Calculations on a (100)-oriented NiCoRu surface [I4mm, No. 107] (d_slab = 10.2 Å) with LDA (remark: doubtful: it includes the strain energy of another functional's geometry) yield a surface energy of 3.3 J/m². Calculations on monoclinic As2Se3 with HSE06+D3(BJ) yield a computed widest gap near the Fermi level of 2.050 eV and a computed gap between filled and empty levels of 2.050 eV. Experiment gives As2Se3 (P21/c) a band gap of 1.8 eV. With PBEsol, we obtain for Ni7Fe2 [P-31m, No. 162] a density of states within about 0.2 eV of the Fermi level of 0.969 states/eV per atom, a spin polarisation near the Fermi level of -66.61 %, a shear modulus (Hill average) of 101.2 GPa, a Young's modulus (Hill average) of 263.5 GPa, a largest spin moment on one atom of 2.615 μB and a Poisson's ratio (Hill average) of 0.301. Calculations on a 2D form of Ga6Te3SeS2 [Cm, No. 8] (thickness of 2 layers) with HLE16 yield a computed band gap of 2.0 eV. Calculations on PtLa4SeTeS [Imma, No. 74] with PBEsol yield a density of states within about 0.4 eV of the Fermi level of 0.673 states/eV per atom and an energy of mixing from La4PtSeS2 and La4PtSeTe2 in the Imma structure of 66.81 meV/atom. With PBEsol, we obtain for MoSrF6 [I4/m, No. 87] a spin polarisation near the Fermi level of 100 % and a largest spin moment on one atom of 1.649 μB. With r²SCAN, we obtain for Ga2Al16Rh15Ir3 [C2/m, No. 12] (two solute atoms far from each other) a shortest distance between the two Ga atoms of 5.157 Å. With LDA, we obtain for Al substituting for Si in Ti3SiN2 [P63/mmc] (1 in 8) a density of states within about 0.4 eV of the Fermi level of 0.382 states/eV per atom.